formula, symmetry, functional, result
PbBiFeHfO6, R3, "r2SCAN+U, with HSE06's ε∞", "maximum piezoelectric voltage constant g33 71.2 mV m/N; maximum electromechanical coupling coefficient k_t² 25.7 %; k²_max (thickness-shear mode) 30.0 %; largest ratio of the squared effective piezoelectric coefficient e31,f to the absolute permittivity 15.6 GPa"
CuTeSe, P3m1, "r2SCAN, from the Fermi surface", ⟨ωp⟩ 7.26 eV